Calculations on the (10-10) surface of CuAuO2 (P63/mmc) (5.2 Å film) with r²SCAN+D4 yield a density of states within about 0.2 eV of the Fermi level of 0.387 states/eV per atom and a largest spin moment on one atom of 0.000 μB.
With PBEsol, we obtain for Co$_2$AgCu (100) (I4/mmm) (5.3 Å film) (remark: doubtful) a density of states within about 0.2 eV of the Fermi level of 1.368 states/eV per atom and a spin polarisation near the Fermi level of -76.56 %.
With PBEsol, we obtain for the (100) surface of Mn3B4 (Immm) (7.3 Å film) a density of states within about 0.2 eV of the Fermi level of 0.660 states/eV per atom, a spin polarisation near the Fermi level of -4.21 % and a largest spin moment on one atom of 2.917 μB.
With r2SCAN, we obtain for Mg$_3$ScNi$_4$ (110) (P4/mmm) (8.7 Å film) a density of states within about 0.2 eV of the Fermi level of 0.466 states/eV per atom.
Calculations on Ta$_4$GaGeC$_2$ (11-20) (P-6m2) (6.3 Å film) with PBEsol yield a density of states within about 0.2 eV of the Fermi level of 0.574 states/eV per atom.
Calculations on a sheet of NbTi2SnS8 (C2) (3 layers) with rev-vdW-DF2 yield a density of states within about 0.2 eV of the Fermi level of 0.351 states/eV per atom.
With PBEsol, we obtain for PdNi$_2$ (P-3m1) a density of states within about 0.2 eV of the Fermi level of 1.616 states/eV per atom, a spin polarisation near the Fermi level of -70.19 %, a shear modulus (Hill average) of 87.02 GPa, a Young's modulus (Hill average) of 230.1 GPa, an elastic constant C11 of 360.2 GPa and an elastic constant C12 of 158.3 GPa.
With r2SCAN, we obtain for a (010) thin film of MnPdTe$_4$ (about 8 Å thick ({11-20} on the underlying hexagonal axes), with Cd for the outermost Mn) a density of states within about 0.2 eV of the Fermi level of 0.474 states/eV per atom and a largest spin moment on one atom of 3.217 μB.
With PBEsol, we obtain for a (10-11) film of MgSnP (about 8 Å thick (on the ordered crystal's own axes), with Ge for the outermost Sn) a density of states within about 0.2 eV of the Fermi level of 0.449 states/eV per atom.
Calculations on ZrIr$_6$Al$_5$ (010) (Cmmm) (12.5 Å film) with r2SCAN yield a density of states within about 0.2 eV of the Fermi level of 0.516 states/eV per atom.
Calculations on LaCuAlSi$_2$ (I-4m2) with PBEsol yield a density of states within about 0.2 eV of the Fermi level of 0.422 states/eV per atom, a shear modulus (Hill average) of 47.24 GPa, a Young's modulus (Hill average) of 122.7 GPa, an elastic constant C11 of 179.1 GPa, an elastic constant C12 of 54.64 GPa and an elastic constant C13 of 75.78 GPa.
Calculations on a (100) thin film of ZrAu$_2$Al$_2$ (about 8 Å thick, with Sn for the outermost Al) with rMS-RPBEl yield a density of states within about 0.2 eV of the Fermi level of 0.521 states/eV per atom.
With BEEF-vdW, we obtain for MgRhCuSn (F-43m) a density of states within about 0.2 eV of the Fermi level of 0.404 states/eV per atom and a mean Fermi velocity of 8.066 10⁵ m/s.
Calculations on Ta$_4$MoCr (P4/mmm) with HSE06 yield a density of states within about 0.2 eV of the Fermi level of 0.862 states/eV per atom.
With HSE06, we obtain for full-Heusler TiRu$_2$Si (110) (10.5 Å film) a density of states within about 0.2 eV of the Fermi level of 0.275 states/eV per atom.
Calculations on a (001) thin film of Mg$_6$Pt$_5$Ag (about 14 Å thick ({101} on the underlying tetragonal axes), with In for the outermost Mg) with HSE06 yield a density of states within about 0.2 eV of the Fermi level of 0.238 states/eV per atom.